Simulation summary

We ran mBEEF on Fe substituting for Ag in L12 Pt3Ag (Pm-3m) (1 in 8) (remark: doubtful: it includes the strain energy of another functional's geometry) and found that its substitution energy is -1.6 eV.